Simulation summary

Q: What does r2SCAN+rVV10 give for the olivine-type cadmium orthogermanate(121) surface (remark: perhaps lowered by a distortion)?
A: The surface energy is 1.1 J/m2.

Task: estimate the r²SCAN result for W3CrB4 (Amm2).
Answer: bulk modulus 322 GPa

Q: What does r2SCAN+U give for 3R-silver iron oxide?
A: The magnetic moment is 0.0 μB/atom.

Task: estimate the HSE result for BaCaSn (Pnma).
Answer: magnetic moment 0.0 μB/atom